Computed values

Formula & Case & Method & Remark & TS bond length of the new Ga-O bond [Å] & TS bond length of the new C-Hf bond [Å] & TS bond length of the scissile Ga-C bond [Å] \\
\hline
bare monoclinic HfO2(-111) & reaction GaMe3 → GaMe2* + Me* (dissociative adsorption), 1.31 nm² cell & r2SCAN+rVV10 & the saddle may be that of another motion & 1.84 & 2.26 & 3.18 \\